Calculated properties

Formula  Space group  Theory  Remark  Energy of mixing from TiInSn and TiTlSn in the Cmcm structure [meV/atom]
Ti₄TlIn₃Sn₄  Cm  PET-OMat-S (machine-learned potential)  doubtful: the cell and its end members may not have kept one structure  31.08